Computed values

thermal Ni(iPr-dad)2/CH₃CH₂I/H₂ ALD process for Ni on Ni(111), doses: 10 Pa for 2 s then 100 Pa for 10 s then 100 Pa for 10 s, with 5 s purges, iPr-dad: 1,4-diisopropyl-1,4-diazabutadiene by a mean-field microkinetic model on optB88-vdW//rev-vdW-DF2 (worse than guessing on published processes) (remark: this model missed its lab check; the model has no sink for the precursor's carbon, so any that stays limits growth; no growth of Ni, with solid C favoured; that may be false, as this functional puts deposition too far uphill) → net growth per cycle (GPC) of Ni at 100 °C 0.00 atoms/nm², net growth per cycle (GPC) of Ni at 200 °C 0.10 atoms/nm²
CpNi(allyl)/SiH₃N(CH₃)₂ thermal ALD of NiSi on Ni/Si-terminated NiSi(010), cell axes ordered b < a < c, doses: 10 Pa for 2 s then 100 Pa for 10 s, with 5 s purges by a mean-field microkinetic model on r²SCAN+rVV10//rev-vdW-DF2 (worse than guessing on published processes) (remark: this model missed its lab check; growth from the precursor alone may be false; the precursor already loosens a ligand as it lands; the model has no sink for the precursor's carbon, so any that stays limits growth; saturation is unsure, as dense layers rebuild the surface; no growth of NiSi, with solid C favoured; that may be false, as this functional puts deposition too far uphill; a gap in growth may be false, as a full layer can jam in the model) → net growth per cycle (GPC) of Ni at 200 °C 0.020 atoms/nm², net growth per cycle (GPC) of Si at 200 °C 0.040 atoms/nm², net growth per cycle (GPC) of Ni at 300 °C 0.13 atoms/nm², net growth per cycle (GPC) of Si at 300 °C 0.26 atoms/nm², net growth per cycle (GPC) of Ni at 400 °C 0.00 atoms/nm², net growth per cycle (GPC) of Si at 400 °C 0.00 atoms/nm²